Calculated properties

Calculations on Se substituting for Ag (5-fold site) in Ag6SiSO8 (space group #141) (substitution level 1/12) with DFT-HSE06 yield a calculated E_gap (HOMO-LUMO) of 1.070 eV, a cell spin magnetic moment of 1 μ_B and a maximum local spin moment of 0.273 μ_B.
Calculations on the (11-20) face of Hf4GeC2Bi (space group #187) (6.7 Å slab) with DFT-PBEsol yield a γ_surf of 2.03 J/m^2.
Calculations on a sheet of Pd2GeO6 (space group C2/m) (2 layers) with HLE16 yield an electron effective mass m* of 1.47 m_e.
With DFT-r2SCAN, we obtain for Ge substituting for Si (next to 4 Ni) in VNiSi (space group P3m1) (1 in 12) a density of states within about 0.4 eV of the Fermi energy of 0.576 states/eV per atom, an electron spin polarization in an energy window around EF of 4.41 %, a cell spin magnetic moment of 7.72 μ_B and a maximum local spin moment of 1.076 μ_B.
With TM, we obtain for La3YNi8 (space group #8) a density of states within about 0.4 eV of the Fermi energy of 0.660 states/eV per atom.
With PBEsol+DMFT, we obtain for LaPtPdIn (space group P63mc) a maximum long-time d-shell magnetic moment in the paramagnetic phase of 0.006 μ_B, a max. d-shell μ_inst of 0.702 μ_B and a mass enhancement factor of 1.004.
With DFT-r2SCAN, we obtain for a neutral vacancy on the Hf sublattice in HfPTe (space group #12) (30-atom host supercell) an avg. 1NN radial relaxation around the defect (+ outward, − inward) of -0.014 angstrom and a maximum host-atom displacement of 0.179 angstrom.
With DFT (LDA), we obtain for Ti5Si3 (space group P63/mcm) a density of states within about 0.4 eV of the Fermi energy of 0.740 states/eV per atom.